r2SCAN run on GaZnCoMn in #121 finished: d ln M/d ln V = 0.91, hydrostatic bulk modulus = 123 GPa
r2SCAN+rVV10 run on V3Se2S4 in #156 finished: d ln M/d ln V = 0.45, hydrostatic bulk modulus = 31.6 GPa
r2SCAN run on RhNiCoV in #47 finished: d ln M/d ln V = 2.71, hydrostatic bulk modulus = 214 GPa
r2SCAN run on Sc5C in #166 finished: d ln M/d ln V = 0.65, hydrostatic bulk modulus = 67.4 GPa
r2SCAN run on In5PdTi4 in #123 finished: d ln M/d ln V = 6.02, hydrostatic bulk modulus = 96.4 GPa
r2SCAN run on Nb6AlSn in Pm-3 finished: d ln M/d ln V = 6.69, hydrostatic bulk modulus = 167 GPa
r2SCAN+rVV10 run on TiHf2Te4 in #12 finished: d ln M/d ln V = 2.03, hydrostatic bulk modulus = 57.5 GPa
r2SCAN run on Mn3GeN in #140 finished: d ln M/d ln V = 0.90, hydrostatic bulk modulus = 102 GPa